{"formula": "ordered Si0.5Ge0.5O2", "sg": "Cmmm", "xc": "PBEsol0", "theoretical band gap [eV]": 5.64}
{"formula": "CoCuAuNi2", "sg": "P4mm", "case": "(001) in-plane biaxial strain of +0.8%", "xc": "DFT (LDA)", "density of states within about 0.2 eV of the Fermi level [states/eV per atom]": 1.015, "spin polarisation near the Fermi level [%]": -56.65, "largest spin moment on one atom [μB]": 1.692}
{"formula": "Hf3ZrS6Se2", "sg": "C2/m", "xc": "r²SCAN+rVV10", "energy of formation [eV/atom]": -1.80}
{"formula": "TaCoAg", "sg": "Cmcm", "xc": "DFT-r2SCAN", "longest distance from Ag to its first shell of neighbours [Å]": 3.302}
{"formula": "monoclinic Ga2S3", "sg": "Cc", "case": "+2.25% shear strain between [001] and [010]", "xc": "DFT-HSE06", "mean electron mass [m_e]": 0.28}
{"formula": "Y2GeC", "sg": "P6_3/mmc", "xc": "HISS", "theoretical band gap [eV]": 0.00}
{"formula": "Cd6S5Te", "sg": "R3", "case": "at 4.5 GPa", "xc": "MGGAC", "theoretical band gap [eV]": 2.14}
{"formula": "Mg2Hg3S4Se", "sg": "I-4m2", "xc": "DFT-r2SCAN", "lowest optical phonon at the zone centre (negative if imaginary) [cm⁻¹]": 18.63}
{"formula": "HfMn2Ga5", "sg": "I4/mmm", "case": "AFM stacking of FM (110) layers", "xc": "DFT-r2SCAN", "net moment [μB/atom]": 0.00}
{"formula": "Co2Cu3Pt3", "sg": "Pm", "xc": "PET-OMat-S (machine-learned potential)", "volume [Å³/atom]": 13.2}
{"formula": "Ge2Sn4Se5Te", "sg": "P3m1", "case": "applied [1-100]–[11-20] shear of +3%", "xc": "DFT-r2SCAN", "energy relative to the unstrained cell [meV/atom]": 2.275, "shear stress [GPa]": 0.891}
{"formula": "ScMn3Pd12", "sg": "P4/mmm", "xc": "DFT-r2SCAN", "density of states within about 0.4 eV of the Fermi level [states/eV per atom]": 0.710, "spin polarisation near the Fermi level [%]": -15.88, "largest spin moment on one atom [μB]": 4.110}